First-principles data

| formula | case | theory | remark | result |
|---|---|---|---|---|
| interfacial H in the Cu(111)/N-TaN(0001) coincidence interface (N-terminated TaN, WC structure type) | one solute atom per 0.66 nm², with TaN strained -0.6% and -0.6% to fit a 4:3 surface-cell match at 30° rotation | DFT-r2SCAN | not checked against measurements; an idealized interface, with no sites tried inside the TaN | E_seg,min (from a bulk Cu interstitial site, negative if bound) 0.06 eV |
| carbon at the Σ7 (321)[-111] symmetric tilt grain boundary in fcc copper | solute concentration at the boundary of 1 atom/0.96 nm² | DFT-PBEsol | the same calculation in r2SCAN missed its lab check | E_seg,min (from a bulk Cu interstitial site, negative if bound) -0.74 eV |
| O-segregated Cu(111)/3C-SiC(-1-1-1) coincidence interface, C-terminated | minimum-energy interstitial site, 1 solute atom/0.72 nm², supercell matching 13:9 surface cells, rotation θ = 13.9°, ε(SiC) = -1.4%, -1.4% | DFT-r2SCAN | not checked against measurements; an idealized interface, with no sites tried inside the SiC | solute trapping energy relative to an interstitial site in bulk Cu, negative if trapped -0.51 eV |
| O at the Cu/TiN coincidence phase boundary with (111) planes facing each other and N-terminated TiN | one solute atom per 0.66 nm², with TiN strained -2.4% and -2.4% to fit a 4:3 surface-cell match at 30° rotation | RPBE | not checked against measurements; an idealized interface, with no sites tried inside the TiN | E_seg,min (from a bulk Cu interstitial site, negative if bound) -0.46 eV |
| N at the coherent interface of Cu(111) with two sheets of h-BN | substituting on the most open Cu site, one solute atom per 0.66 nm², matched at 1:1 surface cells, rotated by 0°, BN strained by 0.7% and 0.7% | r²SCAN+rVV10 | not checked against measurements; an idealized interface, with no sites tried inside the BN | solute trapping energy relative to an interstitial site in bulk Cu, negative if trapped 0.11 eV |
| N at the coincidence interface of Cu(111) with two sheets of graphene | one solute atom per 0.66 nm², matched at 12:13 surface cells, rotated by 16.1°, graphene strained by -1.5% and -1.5% | rev-vdW-DF2 | not checked against measurements; an idealized interface, with no sites tried inside the graphene | E_seg,min (from a bulk Cu interstitial site, negative if bound) -0.48 eV |
| C at the coincidence interface of Cu(111) with N-terminated wurtzite AlN(000-1) | substituting for Cu 0.5 Å from the interface plane, one solute atom per 0.72 nm², matched at 13:9 surface cells, rotated by 13.9°, AlN strained by -2.2% and -2.2% | DFT-r2SCAN | not checked against measurements; an idealized interface, with no sites tried inside the AlN; the solute relaxes over 1 Å off that site | solute trapping energy relative to an interstitial site in bulk Cu, negative if trapped -0.28 eV |
| C at the coincidence interface of Cu(111) with O-terminated α-quartz SiO2(0001) | one solute atom per 0.66 nm², matched at 4:1 surface cells, rotated by 0°, SiO2 strained by 2.8% and 2.8% | DFT-PBEsol | not checked against measurements; an idealized interface, with no sites tried inside the SiO2; a lower, rearranged form isn't counted | E_seg,min (from a bulk Cu interstitial site, negative if bound) -0.56 eV |